1. Cd4S3Se (space group R3m): HSE06 theoretical largest energy gap near the Fermi level 1.637 eV, theoretical energy separation between the highest filled and lowest empty states 1.637 eV
2. Ag2GeSeTe2 (space group Cm), Br(Te), 1 in 12: r²SCAN+D3(BJ) theoretical largest energy gap near the Fermi level 0.347 eV, theoretical energy separation between the highest filled and lowest empty states 0.000 eV
3. HfMnAs2O8 (space group I-4m2), S(O) (2-fold site), 1 in 24: DD-RSH-CAM (remark: not the ground state) theoretical largest energy gap near the Fermi level 5.395 eV, theoretical energy separation between the highest filled and lowest empty states 5.395 eV, net spin magnetic moment per cell 15 μ_B, maximum spin magnetic moment on a single atom 4.593 μ_B
4. Zn2Pb3S5 (space group C2/m): HSE06 theoretical largest energy gap near the Fermi level 1.303 eV, theoretical energy separation between the highest filled and lowest empty states 1.303 eV